First-principles data

A Ga atom (bonded to 5 O; to 4 O without the defect; 2.32 Å from the defect) at interstitial H (charge +1; as a hydroxyl; nearest metals Ga at 2.3 Å, Zn at 2.6 Å, In at 2.8 Å, In at 2.9 Å and In at 3.0 Å) in amorphous InGaZnO4 was studied in LAK on r2SCAN geometries (remark: such values missed their lab check; a learned potential made the glass; includes a lasting rearrangement of the glass), where its ⁷¹Ga QCC (C_Q) equals -17.4 MHz.